[HSE06 with spin-orbit coupling] Pb₂Bi₂Te₂Se₃ in P3̄m1: Eg (HSE06+SOC) = 0.40 eV, E_inv (HSE06, negative for inverted bands) = -0.43 eV, topologically nontrivial band gap calculated with HSE06 = 0.40 eV
[HSE06 with spin-orbit coupling] thallium antimony telluride (TlSbTe₂) in R3̄m: Eg (HSE06+SOC) = 0.00 eV, E_inv (HSE06, negative for inverted bands) = 0.01 eV, topologically nontrivial band gap calculated with HSE06 = 0.00 eV
[HSE06 with spin-orbit coupling] TlBiSe2 in P63/mmc: Eg (HSE06+SOC) = 0.06 eV, E_inv (HSE06, negative for inverted bands) = 0.06 eV, topologically nontrivial band gap calculated with HSE06 = 0.00 eV
[HSE06 with spin-orbit coupling] GeSb₄Se₄ in P3̄m1: Eg (HSE06+SOC) = 0.17 eV, E_inv (HSE06, negative for inverted bands) = -0.77 eV, topologically nontrivial band gap calculated with HSE06 = 0.17 eV